1. Mg3Ge2CN6 in C2/m: r2SCAN (remark: doubtful: the cell and its end members may not have kept one structure) ΔE_mix vs. R-3m MgCN2 and R-3m MgGeN2 354.6 meV/atom
2. Mg3GeC2N6 in C2/m: LDA (remark: doubtful: it includes the strain energy of another functional's geometry) ΔE_mix vs. R-3m MgCN2 and R-3m MgGeN2 224.4 meV/atom